DFT results

According to HSE06, the (100) surface plane of copper indium telluride (Pmn2_1, no. 31) (thickness t = 8.8 Å) (remark: doubtful: it includes the strain energy of another functional's geometry) has a surface energy of 0.25 J/m^2.